Calculated properties

clean NiSi(010) surface (indexed in Pnma with b as the shortest axis), surface Ni atom (bonded to 4 Si, and to I and Ti of the adsorbate; 0.2 Å above the adsorbate-free surface's top heavy atom) beside reacted TiI4 (split into I2Ti (on Ni and Si), I (on Si) and I (on Ni)), coverage 0.89 per nm² | r2SCAN ΔSCF on r2SCAN+rVV10 geometries (remark: its lab check passed, but had no case like this; the thin slab distorts; the surface is metastable, as it has a lower form; other products may be lower) | core-level Ni 2p3/2 binding-energy shift (relative to the substrate's own line) -0.73 eV | initial-state part of the Ni 2p3/2 shift (relative to the substrate's own line) -0.67 eV | final-state (screening) part of the Ni 2p3/2 shift (relative to the substrate's own line) -0.06 eV
bare Ni(111) surface, surface Ni atom (bonded to 9 Ni, and to C and Mo of the adsorbate; 0.1 Å above the adsorbate-free surface's top heavy atom; one of 2 alike) beside reacted Mo(CO)6 (split into C5MoO5 (on Ni) and CO (on Ni)), coverage 1.20 per nm² | RPBE ΔSCF on r2SCAN+rVV10 geometries (remark: its lab check passed, but had no case like this; other products may be lower; about the mean of a spin-split line) | core-level Ni 2p3/2 binding-energy shift (relative to the substrate's own line) -0.22 eV